compound & case & functional & remark & result \\
\hline
amorphous 5:1:3 indium-gallium-zinc oxide & O atom (bonded to 1 In, 1 Ga and 1 Zn; 1.68 Å from the defect) at interstitial H (charge +1; as a hydroxyl; nearest metals Ga at 2.3 Å, In at 2.5 Å, Ga at 2.8 Å, In at 2.9 Å and Zn at 3.0 Å) & HSE06 on r²SCAN geometries & such values missed their lab check; a learned potential made the glass; includes a lasting rearrangement of the glass & ¹⁷O QCC (C_Q) 3.02 MHz \\
amorphous In-Ga oxide (In:Ga = 1:5) & O atom (bonded to 1 In and 2 Ga at 1.84 to 2.08 Å), defect-free, quenched sample 3 & r²SCAN with semicore states & such values missed their lab check; a learned potential made the glass & ¹⁷O QCC (C_Q) 4.48 MHz \\
amorphous 5:1:6 indium-gallium-zinc oxide & O atom (bonded to 2 In and 1 Zn at 1.97 to 2.06 Å), quenched, defect-free, sample ID 7 & LAK on r²SCAN geometries & such values missed their lab check; a learned potential made the glass & ¹⁷O QCC (C_Q) 5.86 MHz \\
amorphous gallium zinc oxide with an atomic Ga:Zn ratio of 5:1 & O atom (bonded to 2 Ga and 1 Zn at 1.82 to 2.00 Å) (the lower in coupling of 2 such), quenched, defect-free, sample ID 8 & r²SCAN with semicore states & such values missed their lab check; a learned potential made the glass & ¹⁷O QCC (C_Q) 5.31 MHz \\
amorphous 2:1:3 indium-gallium-zinc oxide & O atom (bonded to 1 Ga and 3 Zn; 2.79 Å from the defect) at interstitial H (charge -1; as H on metal; nearest metals Ga at 1.6 Å, In at 2.1 Å, In at 2.9 Å, Zn at 3.4 Å and Ga at 3.7 Å) & r2SCAN & such values missed their lab check; a learned potential made the glass; usually not the lowest form at this charge; includes a lasting rearrangement of the glass & ¹⁷O QCC (C_Q) -2.54 MHz; EFG asymmetry parameter η 0.73 \\
amorphous indium zinc oxide with an atomic In:Zn ratio of 1:5 & O atom (bonded to 4 Zn; 3.16 Å from the defect) at an O vacancy holding one H (charge +1; as H on metal; the missing O was bonded to 4 Zn; nearest metals Zn at 1.9 Å, Zn at 2.0 Å, Zn at 2.1 Å, Zn at 2.1 Å and Zn at 3.5 Å) & HSE06 on r²SCAN geometries & such values missed their lab check; a learned potential made the glass & ¹⁷O QCC (C_Q) -2.20 MHz \\
amorphous gallium zinc oxide with an atomic Ga:Zn ratio of 1:5 & O atom (bonded to 4 Zn; 2.66 Å from the defect) at an O vacancy (charge +2; the missing O was bonded to 4 Zn; nearest metals Zn at 2.1 Å, Zn at 2.4 Å, Zn at 2.6 Å, Zn at 3.0 Å and Ga at 3.2 Å) & r2SCAN & such values missed their lab check; a learned potential made the glass; includes a lasting rearrangement of the glass & ¹⁷O QCC (C_Q) -1.31 MHz; EFG asymmetry parameter η 0.28 \\
amorphous indium gallium oxide with an atomic In:Ga ratio of 1:2 & O atom (bonded to 2 In and 1 Ga; 2.96 Å from the defect) at an O vacancy (charge +2; the missing O was bonded to 1 In and 2 Ga; nearest metals In at 2.4 Å, Ga at 2.5 Å, Ga at 2.6 Å, Ga at 2.8 Å and Ga at 3.2 Å) & r2SCAN & such values missed their lab check; a learned potential made the glass; includes a lasting rearrangement of the glass & ¹⁷O QCC (C_Q) 6.03 MHz; EFG asymmetry parameter η 0.30 \\
amorphous InGaZnO4 & O atom (bonded to 3 In and 1 Zn; 2.67 Å from the defect) at an O vacancy with one H 2.4 Å away (charge -1; as H on metal; the missing O was bonded to 3 In and 1 Ga; the metals nearest to the vacant site are Ga at 1.4 Å, In at 1.9 Å, In at 2.1 Å, In at 2.5 Å and Ga at 3.4 Å) & r2SCAN & such values missed their lab check; a learned potential made the glass; it may ionize in a larger cell; metals trap two of the electrons, and in HSE06 such forms are almost never as stable as charge +1 & ¹⁷O QCC (C_Q) 1.60 MHz; EFG asymmetry parameter η 0.63 \\
amorphous indium zinc oxide with an atomic In:Zn ratio of 1:1 & O atom (bonded to 3 In and 1 Zn; 3.69 Å from the defect) at interstitial H (charge -1; as a hydroxyl; nearest metals Zn at 2.5 Å, In at 2.6 Å, In at 2.8 Å, Zn at 2.8 Å and In at 3.5 Å) & LAK on r²SCAN geometries & such values missed their lab check; a learned potential made the glass; it may ionize in a larger cell; metals trap two of the electrons, and in HSE06 such forms are almost never as stable as charge +1; includes a lasting rearrangement of the glass & ¹⁷O QCC (C_Q) 2.70 MHz \\
amorphous 2:3:1 indium-gallium-zinc oxide & O atom (bonded to 2 In, 1 Ga and 1 Zn; 2.96 Å from the defect) at interstitial H (charge +1; as a hydroxyl; nearest metals In at 2.5 Å, In at 2.6 Å, In at 2.8 Å, In at 2.9 Å and Ga at 3.1 Å) & LAK on r²SCAN geometries & such values missed their lab check; a learned potential made the glass & ¹⁷O QCC (C_Q) -1.18 MHz \\
amorphous gallium zinc oxide with an atomic Ga:Zn ratio of 2:1 & O atom (bonded to 3 Ga at 1.83 to 1.91 Å), quenched, defect-free, sample ID 7 & r²SCAN with semicore states & such values missed their lab check; a learned potential made the glass & ¹⁷O QCC (C_Q) 5.76 MHz \\
amorphous indium zinc oxide with an atomic In:Zn ratio of 2:1 & O atom (of a hydroxyl; neighbours In at 2.25 Å (which has 5 O), In at 2.29 Å (6 O), In at 2.32 Å (6 O); H at 0.971 Å; 0.97 Å from the defect) at interstitial H (charge +1; as a hydroxyl; nearest metals Zn at 2.4 Å, In at 2.6 Å, Zn at 2.8 Å, In at 2.9 Å and In at 2.9 Å) & r2SCAN & such values missed their lab check; a learned potential made the glass & ¹⁷O QCC (C_Q) -5.82 MHz; EFG asymmetry parameter η 0.47 \\
amorphous indium zinc oxide with an atomic In:Zn ratio of 5:1 & O atom (bonded to 4 In; 2.81 Å from the defect) at interstitial H (charge +1; as a hydroxyl; nearest metals Zn at 2.5 Å, Zn at 2.5 Å, In at 2.7 Å, In at 2.7 Å and In at 2.8 Å) & r2SCAN & such values missed their lab check; a learned potential made the glass & ¹⁷O QCC (C_Q) 3.04 MHz; EFG asymmetry parameter η 0.54 \\
amorphous indium zinc oxide with an atomic In:Zn ratio of 1:2 & O atom (bonded to 1 In and 3 Zn; 2.65 Å from the defect) at an O vacancy holding one H (charge -1; as H on metal; the missing O was bonded to 5 Zn; nearest metals Zn at 1.8 Å, Zn at 1.9 Å, Zn at 2.1 Å, Zn at 2.2 Å and Zn at 2.3 Å) & r2SCAN & such values missed their lab check; a learned potential made the glass; it may ionize in a larger cell; metals trap two of the electrons, and in HSE06 such forms are almost never as stable as charge +1 & ¹⁷O QCC (C_Q) 1.93 MHz; EFG asymmetry parameter η 0.54 \\
amorphous In-Ga oxide (In:Ga = 2:1) & O atom (bonded to 1 In and 2 Ga; 2.76 Å from the defect) at an O vacancy holding one H (charge +1; as H on metal; the missing O was bonded to 2 In and 2 Ga; nearest metals Ga at 1.8 Å, In at 2.2 Å, Ga at 2.3 Å, In at 2.4 Å and Ga at 3.4 Å) & LAK on r²SCAN geometries & such values missed their lab check; a learned potential made the glass; the structure isn't a minimum in HSE06 & ¹⁷O QCC (C_Q) 5.91 MHz \\
amorphous 10:1:1 indium-gallium-zinc oxide & O atom (bonded to 2 In and 1 Zn; 2.71 Å from the defect) at an O vacancy holding one H (charge -1; as H on metal; the missing O was bonded to 3 In and 1 Zn; nearest metals In at 2.1 Å, In at 2.1 Å, Zn at 2.2 Å, In at 2.6 Å and Zn at 3.7 Å) & LAK on r²SCAN geometries & such values missed their lab check; a learned potential made the glass; it may ionize in a larger cell; metals trap two of the electrons, and in HSE06 such forms are almost never as stable as charge +1 & ¹⁷O QCC (C_Q) 3.93 MHz \\
amorphous 4:2:3 indium-gallium-zinc oxide & O atom (bonded to 1 In, 1 Ga and 1 Zn; 3.65 Å from the defect) at an O vacancy holding one H (charge -1; as H on metal; the missing O was bonded to 2 In and 2 Zn; nearest metals In at 1.7 Å, In at 2.1 Å, Zn at 2.3 Å, Zn at 2.3 Å and In at 3.2 Å) & HSE06 on r²SCAN geometries & such values missed their lab check; a learned potential made the glass; metals trap two of the electrons, and in HSE06 such forms are almost never as stable as charge +1 & ¹⁷O QCC (C_Q) 4.08 MHz \\
amorphous 3:2:1 indium-gallium-zinc oxide & O atom (bonded to 2 In and 1 Ga at 1.85 to 2.19 Å), quenched, defect-free, sample ID 4 & r²SCAN with semicore states & such values missed their lab check; a learned potential made the glass & ¹⁷O QCC (C_Q) 4.53 MHz \\
amorphous 3:1:1 indium-gallium-zinc oxide & O atom (bonded to 3 In; to 3 In and 1 Ga without the defect; 1.93 Å from the defect) at an O vacancy (charge +2; the missing O was bonded to 2 In and 1 Ga; nearest metals Ga at 2.1 Å, In at 2.2 Å, In at 2.3 Å, In at 3.1 Å and Zn at 3.4 Å) & LAK on r²SCAN geometries & such values missed their lab check; a learned potential made the glass & ¹⁷O QCC (C_Q) 4.72 MHz \\
amorphous In-Ga-Zn oxide (In:Ga:Zn = 1:3:6) & O atom (bonded to 3 Ga at 1.85 to 1.93 Å), defect-free, quenched sample 7 & r²SCAN with semicore states & such values missed their lab check; a learned potential made the glass & ¹⁷O QCC (C_Q) 5.50 MHz \\
amorphous 2:1:1 indium-gallium-zinc oxide & O atom (bonded to 4 In; 3.11 Å from the defect) at an O vacancy with one H 2.6 Å away (charge -1; as H on metal; the missing O was bonded to 3 In; the metals nearest to the vacant site are In at 1.7 Å, In at 1.8 Å, In at 2.3 Å, In at 3.1 Å and Ga at 3.4 Å) & r2SCAN & such values missed their lab check; a learned potential made the glass; it may ionize in a larger cell; metals trap two of the electrons, and in HSE06 such forms are almost never as stable as charge +1 & ¹⁷O QCC (C_Q) 2.78 MHz; EFG asymmetry parameter η 0.81 \\
amorphous 4:1:1 indium-gallium-zinc oxide & O atom (bonded to 3 In; 3.11 Å from the defect) at an O vacancy (charge 0; the missing O was bonded to 2 In and 1 Ga; nearest metals In at 1.3 Å, In at 1.9 Å, Ga at 2.6 Å, Zn at 3.1 Å and In at 3.9 Å) & HSE06 on r²SCAN geometries & such values missed their lab check; a learned potential made the glass & ¹⁷O QCC (C_Q) 4.96 MHz \\
amorphous indium gallium oxide with an atomic In:Ga ratio of 3:1 & O atom (bonded to 5 In; to 4 In without the defect; 2.71 Å from the defect) at interstitial H (charge -1; as H on metal; nearest metals In at 1.8 Å, In at 1.9 Å, In at 2.9 Å, In at 3.2 Å and In at 3.3 Å) & HSE06 on r²SCAN geometries & such values missed their lab check; a learned potential made the glass; usually not the lowest form at this charge & ¹⁷O QCC (C_Q) -2.16 MHz \\
amorphous In-Ga-Zn oxide (In:Ga:Zn = 1:4:1) & O atom (bonded to 1 In and 2 Ga; 3.37 Å from the defect) at interstitial H (charge -1; as a hydroxyl; nearest metals Zn at 2.4 Å, Ga at 2.5 Å, Zn at 2.6 Å, Ga at 2.6 Å and In at 3.1 Å) & HSE06 on r²SCAN geometries & such values missed their lab check; a learned potential made the glass; metals trap two of the electrons, and in HSE06 such forms are almost never as stable as charge +1; includes a lasting rearrangement of the glass & ¹⁷O QCC (C_Q) 5.51 MHz \\
amorphous In-Zn oxide (In:Zn = 1:3) & O atom (bonded to 2 In and 2 Zn; 3.83 Å from the defect) at interstitial H (charge +1; as a hydroxyl; nearest metals Zn at 2.3 Å, Zn at 2.4 Å, In at 2.6 Å, In at 2.8 Å and In at 2.9 Å) & LAK on r²SCAN geometries & such values missed their lab check; a learned potential made the glass & ¹⁷O QCC (C_Q) -1.43 MHz \\
amorphous 1:2:1 indium-gallium-zinc oxide & O atom (bonded to 1 In, 1 Ga and 1 Zn; 3.04 Å from the defect) at an O vacancy holding one H (charge +1; as H on metal; the missing O was bonded to 1 In and 2 Ga; nearest metals Ga at 1.9 Å, In at 2.1 Å, Ga at 2.4 Å, Zn at 2.8 Å and In at 3.6 Å) & LAK on r²SCAN geometries & such values missed their lab check; a learned potential made the glass & ¹⁷O QCC (C_Q) 5.67 MHz \\
amorphous gallium zinc oxide with an atomic Ga:Zn ratio of 1:1 & O atom (bonded to 2 Ga and 1 Zn; 2.49 Å from the defect) at interstitial H (charge +1; as a hydroxyl; nearest metals Zn at 2.4 Å, Ga at 2.4 Å, Zn at 2.4 Å, Ga at 2.6 Å and Zn at 3.0 Å) & r2SCAN & such values missed their lab check; a learned potential made the glass & ¹⁷O QCC (C_Q) 5.57 MHz; EFG asymmetry parameter η 0.45 \\
amorphous indium gallium oxide with an atomic In:Ga ratio of 1:1 & O atom (bonded to 2 In and 1 Ga; 3.64 Å from the defect) at interstitial H (charge +1; as a hydroxyl; nearest metals Ga at 2.4 Å, Ga at 2.5 Å, In at 2.6 Å, In at 2.6 Å and In at 2.7 Å) & r2SCAN & such values missed their lab check; a learned potential made the glass; the sign means little, as η is near 1 & ¹⁷O QCC (C_Q) 3.75 MHz; EFG asymmetry parameter η 0.90 \\
amorphous gallium zinc oxide with an atomic Ga:Zn ratio of 1:2 & O atom (of a hydroxyl; neighbours Zn at 2.05 Å (which has 4 O), Ga at 2.19 Å (5 O), Zn at 2.19 Å (5 O); H at 0.968 Å; 0.97 Å from the defect) at interstitial H (charge -1; as a hydroxyl; nearest metals Zn at 2.5 Å, Zn at 2.6 Å, Ga at 2.7 Å, Zn at 2.7 Å and Ga at 2.7 Å) & HSE06 on r²SCAN geometries & such values missed their lab check; a learned potential made the glass; metals trap two of the electrons, and in HSE06 such forms are almost never as stable as charge +1; includes a lasting rearrangement of the glass & ¹⁷O QCC (C_Q) -6.76 MHz; EFG asymmetry parameter η 0.33 \\
amorphous 2:1:2 indium-gallium-zinc oxide & O atom (bonded to 1 In and 2 Zn; 3.40 Å from the defect) at an O vacancy (charge +2; the missing O was bonded to 2 In and 1 Ga; nearest metals Ga at 2.0 Å, In at 2.2 Å, In at 2.5 Å, Ga at 3.3 Å and Zn at 3.6 Å) & r2SCAN & such values missed their lab check; a learned potential made the glass; includes a lasting rearrangement of the glass; the sign means little, as η is near 1 & ¹⁷O QCC (C_Q) -1.40 MHz; EFG asymmetry parameter η 0.99 \\
amorphous In-Ga-Zn oxide (In:Ga:Zn = 1:3:2) & O atom (bonded to 1 Ga and 3 Zn at 1.89 to 2.13 Å), defect-free, quenched sample 6 & LAK on r²SCAN geometries & such values missed their lab check; a learned potential made the glass; the sign means little, as η is near 1 & ¹⁷O QCC (C_Q) -2.54 MHz \\